DFT results

## the aqueous cleavage of the Si-O bond of SiF3-OHf(OH)3 (a cluster model of a silicate of Hf) by HF, 3 further explicit waters, etchant at 1 mol/L, associative path
ωB97M-V/C-PCM//B3LYP-D4 results
remark: this method missed its lab check; in ωB97M-V/SMD it lies below a neighboring minimum, so is no barrier from that side; includes the metal's uptake of water; the metal may hold too few waters; forms with a further bridge, which can be much lower, were left out
G_rel of the 4th TS (H transfer, 25 °C, zero at separated reactants): -75.6 kJ/mol